Task: estimate the r²SCAN on HSE06 geometries result for P on N's site in beta-Si3N4 (P63/m) (charge -1, spin 1/2, on the N site with 3 Si at a mean 1.74 Å, about C1 symmetry, nucleus: N with 3 Si at 1.70 to 1.76 Å, 1.76 Å from the atom with the most spin) (remark: this charge is never the stable one).
Answer: e²Qq/h (¹⁴N) -2.28 MHz and spin density integrated over the atom's Voronoi cell 0.055 electrons

Q: What does r²SCAN on HSE06 geometries give for As on N's site next to a vacancy of N in wurtzite GaN (P63mc) (charge 0, spin 1/2, about Cs symmetry, nucleus: N with 4 Ga at 1.92 to 1.97 Å, 4.7 Å from the atom with the most spin)?
A: The e²Qq/h (¹⁴N) is -0.15 MHz and the spin density integrated over the atom's Voronoi cell is 0.083 electrons.